| crystal | system | method | remark | result |
|---|---|---|---|---|
| the gas-phase reaction CH3C(CH3)NCCH → CH3CNCCH + CH3 | - | PBE0-D3(BJ) | not checked against measurements | enthalpy change for the reaction at 298 K 384.0 kJ mol⁻¹; reaction entropy change, ΔSr, at 298 K and 1 bar 168 J/(mol K) |
| one Ta atom on suspended single-layer 1H-MoTe2 containing one Mo vacancy | at its deepest site | r²SCAN+rVV10 | - | distance of the atom from the monolayer mid-plane 0.00 Å; net Bader charge of Ta 1.31 e; Hirshfeld moment on Ta 0.07 μ_B; M_tot 1 μ_B; d_min(Ta–Te) 2.75 Å |
| gas-phase dissociative electron attachment e⁻ + SiMe2(CF3) → SiMe(CF3)⁻ + CH3 | - | CCSD(T)//ωB97X-D3(BJ) | not checked against measurements | thermodynamic threshold energy at 0 K 1.29 eV |
| amorphous In-Zn-O with In:Zn = 1:1 | O atom (neighbours Zn at 1.97 Å (which has 4 O), Zn at 2.04 Å (4 O), In at 2.09 Å (5 O), In at 2.18 Å (6 O); 2.69 Å from the defect) at an O vacancy holding one H (charge +1; as H on metal; the missing O was bonded to 2 In and 1 Zn; nearest metals In at 2.0 Å, Zn at 2.1 Å, In at 2.2 Å, In at 3.1 Å and Zn at 3.7 Å) | HSE06 ΔSCF on r²SCAN geometries | not checked against measurements; a learned potential made the glass; without the cell's charged background, about 0.2 eV higher per unit of positive charge | ΔBE(O 1s) relative to the O mean in the defect-free film -0.16 eV |
| amorphous InGaZnO4 of low density (4.75 g/cm³) | Zn atom (bonded to 4 O; 3.33 Å from the defect) at interstitial H (charge -1; as a hydroxyl; nearest metals Ga at 2.4 Å, Zn at 2.6 Å, In at 2.8 Å, Zn at 3.3 Å and Zn at 3.4 Å) | r²SCAN | not checked against measurements; a learned potential made the glass; metals trap two of the electrons, and in HSE06 such forms are almost never as stable as charge +1; includes a lasting rearrangement of the glass; without the cell's charged background, about 0.2 eV higher per unit of positive charge; with the core hole its sign may differ | initial-state ΔBE(Zn 1s) vs. the Zn mean in the defect-free film -0.20 eV; initial-state zinc 1s core-electron binding energy minus that of the same atom without the defect -0.04 eV |
| MoO(acac)(ads) → MoO(ads) + acac(ads) on Mo(110) | acac: acetylacetonate | rev-vdW-DF2 | the barrier may be far too high, as the path may not begin at the reactant's lowest pose | length of the breaking Mo-O bond in the transition state 2.86 Å; absolute value of the transition-state imaginary frequency, frozen slab 61 1/cm; net charge on the adsorbate at the saddle point (Bader partitioning) -2.41 e; ZPE correction to Ea,fwd -0.02 eV |
| gas-phase dissociation BMe2(NSi2H6) → BMe2 + NSi2H6 | - | r²SCAN-D4//ωB97X-D3(BJ) | not checked against measurements | bond dissociation energy D_0 5.37 eV |
| the fourth transition state in the aqueous cleavage of the Si-N bond of Si(NH2)3-NHSiH3 (a cluster model of silicon nitride) by water (helped by H3PO4) | 3 further explicit waters, etchant at 1 mol/L, associative path; at this point: H transfer | ωB97M-V/SMD//B3LYP-D4 | - | Si–N(leaving group) Wiberg bond index 0.61; IAO net charge q(Si) of the central atom 1.74 e; IAO atomic charge on the departing N atom -1.08 e |
| amorphous In-Ga oxide (In:Ga = 2:1) | In atom (bonded to 5 O; 3.92 Å from the defect) at an O vacancy holding one H (charge +1; as H on metal; the missing O was bonded to 2 In and 1 Ga; nearest metals In at 2.0 Å, In at 2.1 Å, Ga at 2.8 Å, In at 3.1 Å and Ga at 3.2 Å) | HSE06 on r²SCAN geometries | such values missed their lab check, which had only other elements; a learned potential made the glass; includes a lasting rearrangement of the glass; the sign means little, as η is near 1 | ¹¹⁵In nuclear quadrupole coupling constant (C_Q) 314 MHz |
| process TeO(OH)(g) + e⁻ → Te(OH)(g) + O⁺(g) + 2e⁻ | - | ωB97M-V//ωB97X-D3(BJ) | not checked against measurements | thermodynamic threshold energy at 0 K 17.48 eV |
| single Cu adatom on W(110) with Pd in a quarter of its top layer | - | r²SCAN+rVV10 | the added element's arrangement is assumed | exchange-reaction energy with a surface atom -0.344 eV |
| one added water molecule (whole or as two hydroxyls) in amorphous In-Ga-Zn oxide (In:Ga:Zn = 10:1:1) | Fermi level at the conduction band minimum, against water vapour | HSE06 (relaxed in HSE06) | a learned potential made the glass; not checked against measurements, and a related check on crystals missed; without dispersion | standard deviation over sites beside voids of the formation energy (charge 0, as two hydroxyls) 0.20 eV; standard deviation over sites beside voids of the formation energy (charge 0, as a whole molecule) 0.40 eV |
| an isolated pair of neutral In and W atoms | lowest electronic state found, positive if the W end is positive | scalar-relativistic r²SCAN | - | dipole moment at a separation of 2.6 Å 0.29 D |
| cation-anion co-doped m-Hf0.5Zr0.5O2 (P21/c), Gd on 6.25% of cation sites, F on 3.12% of anion sites | stress-free, one quasi-random Hf15Zr15Gd2O62F2 cell | r²SCAN+rVV10 | - | average Bader charge of Gd 2.21 e; average Bader charge of Hf 2.72 e; average Bader charge of Zr 2.68 e; average Bader charge of O -1.35 e; average Bader charge of F -0.81 e |
| gas-phase dissociation n-C3F7I → n-C3F7 + I | parent molecule: heptafluoro-1-iodopropane | r²SCAN-D4//ωB97X-D3(BJ) | not checked against measurements | bond dissociation energy D_0 2.08 eV |
| fluorinated β-Ga2O3(010) with 11.6 F/nm² | top Ga atom (originally bonded to 3 F and 2 O) carrying 3 HCOO (the surface has 3 F fewer), 1.37 nm² cell | r²SCAN+rVV10 | a state may be metastable; the surface is metastable, as it has a lower form | Bader charge on Ga 2.10 e; overall QTAIM (Bader) charge of the ligands -1.95 e; outward displacement of the Ga atom 0.18 Å; shortest Ga–surface bond length 1.88 Å; number of surface bonds retained by the Ga atom 3 |
| Si0.5Ge0.5(100), with OH on each dimer's Si and H on its Ge, on alternate sides of the row, after replacing 3.3 OH per nm² by Cl | 1.23 nm² cell | HSE06//r²SCAN+rVV10 | one random arrangement of the alloy; r2SCAN+rVV10 missed its lab check on level shifts | ΔE_vac vs. the unmodified surface (referenced to the potential deep in the slab) 0.98 eV |
| isolated Ru_ad on Cu(111) (biaxial tension, ε = 1.5%) | - | transition-state theory on r²SCAN+rVV10 | not checked against measurements; only a scale, as the barrier is under 3 kT | surface-diffusion hop rate per path, lowest-barrier direction, 25 °C 6.6e+11 s⁻¹; surface-diffusion hop rate per path, lowest-barrier direction, 100 °C 8e+11 s⁻¹; surface-diffusion hop rate per path, lowest-barrier direction, 250 °C 1e+12 s⁻¹; surface-diffusion hop rate per path, lowest-barrier direction, 400 °C 1.2e+12 s⁻¹ |
| a single Ti adatom on 4H-SiC(0001), with one H on each top Si atom | including any reaction with the surface | rev-vdW-DF2 | the same calculation in r2SCAN+rVV10 missed its lab check; it reacts with the surface, and a lower structure may well be missing | energy required to remove the adatom from the surface to vacuum as a free atom 1.83 eV |
| the reaction Ru(Me-amd)2* + O* → Ru(Me-amd)* + CH3NC(CH3)(O)NCH3* on Ru(0001) | Me-amd: N,N'-dimethylacetamidinate | optB88-vdW//rev-vdW-DF2 | the same calculation in rev-vdW-DF2 missed its lab check; the saddle is only one stage's, and another may be higher; the barrier may be too low, as DFT didn't follow the whole path; DFT didn't follow the whole path | E_act vs. separately adsorbed reactants 2.24 eV |
| gaseous Si(OMe)3(hfac) | hfac: hexafluoroacetylacetonato | PBE0-D3(BJ) | - | molecular dipole moment 2.11 D; E_HOMO -8.20 eV; calculated frontier orbital energy gap 5.56 eV; zero-point vibrational energy (ZPVE) 517.9 kJ mol⁻¹; standard molar entropy at 298 K 673 J/(mol K); harmonic wavenumber of the strongest infrared band 1240 1/cm |
| pristine NiAl(110) | C atom (bonded to H and C, and to Al and 2 Ni of the surface; one of 2 alike) of intact adsorbed C2H2, coverage 1.08 per nm² | r²SCAN on r²SCAN+rVV10 geometries | - | ground-state QTAIM charge of C -0.75 e; Bader charge of C with the core hole (hole charge included) -1.50 e; increase in the adsorbate's Bader electron population with the core hole (an overestimate of the charge transfer) 0.81 |
| amorphous SiO2 network | reaction Si-O + HF → Si-F + H-O of one molecule with one Si-O bond, at one 1.63 Å bond picked as typical, with the attacked Si bonded to 4 O, and the leaving O to 2 Si at an angle of 126° to the bond | PBE0-D3(BJ) on r²SCAN+rVV10 geometries | a learned potential made the glass; the highest of 2 saddles | calculated electronic gap of the cell at k = 0 in the transition state (TS) 8.09 eV |
| gas-phase reaction GeEt2 → GeEt + Et | - | a collision-limit estimate on PBE0-D3(BJ) | not checked against measurements | upper bound on log10(k∞/s⁻¹) at 200 °C -7.5; upper bound on log10(k∞/s⁻¹) at 300 °C -2.7; upper bound on log10(k∞/s⁻¹) at 400 °C 0.6 |